Simulation summary

Within r2SCAN on HSE06 geometries, a defect pair of a niobium substitutional on hafnium and a tin substitutional on hafnium in monoclinic hafnium oxide (charge 0, spin 1/2, about C1 symmetry, nucleus: O with 1 Nb at 1.98 Å, 1 Hf at 2.09 Å and 1 Sn at 2.12 Å, 1.98 Å from the atom with the most spin) (remark: in a test radical the isotropic part was over 25% off the all-electron value) is found to have a ¹⁷O Fermi contact term of 0.90 MHz and a ¹⁷O anisotropic hfi parameter (A∥ − a)/2 of 1.68 MHz. Within DFT-HSE06, a defect pair of an yttrium substitutional on aluminum and interstitial oxygen in alpha-alumina (charge -1, spin 1/2, about C1 symmetry, nucleus: O with 3 Al at 1.79 to 1.90 Å and 1 Y at 2.11 Å, 3.86 Å from the atom with the most spin) (remark: this charge is never the stable one) is found to have a ¹⁷O Fermi contact term of -11.3 MHz, a ¹⁷O anisotropic hfi parameter (A∥ − a)/2 of -5.63 MHz, a ¹⁷O quadrupole coupling constant of 3.31 MHz, a η_Q of 0.26, a ∫(ρ↑ − ρ↓) dV over the atom's Voronoi cell of 0.029 electrons and a s contribution to the site's PAW-sphere spin magnetisation of 0.001 electrons.